Computed values

SiGe in Pmma by Tersoff (force field) => mean atomic volume 21.3 Å³ per atom
BGaP2 in P-4m2 by rSCAN => mean atomic volume 15.6 Å³ per atom